Within hybrid DFT (HSE06), Fe3O5 in C2/c is found to have an Eg (HSE06) of 0.76 eV.
Within DFT (r2SCAN), YbMgSi in P6̄2m is found to have a volumetric mass density of 5.79 g/cm^3, a formation energy ΔEcp relative to the most competing phases of -41 meV atom⁻¹, a cohesive energy per atom of 3.34 eV atom⁻¹ and a density of states at the Fermi energy of 0.13 per eV per atom.
Within DFT (r2SCAN), tetragonal zirconium oxysulfide in P4/nmm is found to have a calculated smallest valence-to-conduction band separation at the same k-point of 1.19 eV.
C₆H₆NBr₃ in P2₁/m was studied in r²SCAN+D4, where its magnetization M equals 0.00 μB per atom.
Zr2OsTe2 in P63/mmc was studied in r²SCAN+rVV10, where its average volume per atom equals 25.9 Å³ per atom.
NaAu₂Zn₃ in P6/mmm was studied in DFT (r2SCAN), where its shear modulus μ equals 25 GPa and its Young's modulus equals 67 GPa.
Within phonons alone in PBEsol, with the spins held in order, at 300 K, FeCo2 in I4/mmm is found to have a phonon-limited electrical resistivity at 300 K of 2.53 μΩ·cm and a phonon-limited electron MFP at 300 K of 55.2 nm.
Li₂BaZnSbAs in C2/m was studied in DFT (PBE), where its ΔEf equals -0.75 eV atom⁻¹.
KAg2SbS4 in I-42m was studied in HSEsol, where its calculated smallest valence-to-conduction band separation at the same k-point equals 2.33 eV, its volumetric mass density equals 4.23 g/cm^3 and its formation energy ΔEcp relative to the most competing phases equals -4 meV atom⁻¹.
Within DFT (r2SCAN), La₃SbO₄(OH) in R3m is found to have a ΔEf of -2.93 eV atom⁻¹.
NaTlSe₂ in I4̄2d was studied in DFT (PBE), where its volumetric mass density equals 4.78 g/cm^3 and its cohesive energy per atom equals 2.65 eV atom⁻¹.
Within DFT (r2SCAN), RbCuF4 in I4/mcm is found to have a volumetric mass density of 3.64 g/cm^3 and a cohesive energy per atom of 3.50 eV atom⁻¹.
Mg2ThI6 in P3m1 was studied in r²SCAN+rVV10, where its ΔEf equals -1.22 eV atom⁻¹.
La₂Pd₂In in P4/mbm was studied in DFT (r2SCAN), where its volumetric mass density equals 8.09 g/cm^3, its cohesive energy per atom equals 4.59 eV atom⁻¹ and its density of states at the Fermi energy equals 0.62 per eV per atom.
TlSr₂TaO₆ in R3̄ was studied in r²SCANh, where its magnetization M equals 0.00 μB per atom.
Within r²SCAN+U fit to orders, Monte Carlo, CaMoF₆ in Fm3̄m (transition: Néel) is found to have a T_N from exchange constants fitted to spin-configuration energies of 3 K.